monoclinic gallium sesquioxide, V_O–Be_Ga complex, Ga site with 4 O neighbours at a mean 1.84 Å and O site with 3 Ga neighbours at a mean 1.91 Å, magnetic moment 1 μ_B at q = 0 and 0 μ_B at q = -1, metastable configuration at q = -1 by HISS (remark: one charge is never the lowest (negative U); this method missed its lab check) => transition level ε(0/-1) measured from the VBM 4.46 eV, transition level ε(0/-1) measured down from the CBM 0.93 eV
4H-SiC (P63mc), Al on Si's site next to Sc on Si's site, in its lowest form at each charge by HSE06 hybrid DFT (remark: the spin is unsure; not checked against measurements) => transition level ε(0/-1) measured from the VBM 0.35 eV, shift per unit pressure of the (0/-1) defect level measured from the valence band edge, ET − EV 3 meV/GPa, pressure coefficient of the depth of the (0/-1) charge transition level below the conduction band edge -1 meV/GPa
sapphire (aluminum(III) oxide), N_O–Ge_Al complex, ground-state configuration in each charge state by DD-r2SCAN (remark: the pair may not be bound; its two charges lie on unlike sites or axes; not checked against measurements) => transition level ε(0/-2) measured from the VBM 7.85 eV, shift per unit pressure of the (0/-2) defect level measured from the valence band edge, ET − EV 40 meV/GPa, pressure coefficient of the depth of the (0/-2) charge transition level below the conduction band edge 10 meV/GPa
HfZrO4 (P21), Pb on Zr's site, an ordered alloy by r2SCAN with HSE06 band edges (remark: spin-orbit coupling matters here, and is left out; the host's gap may be too narrow) => transition level ε(0/-2) measured from the VBM 2.96 eV, transition level ε(0/-2) measured down from the CBM 2.75 eV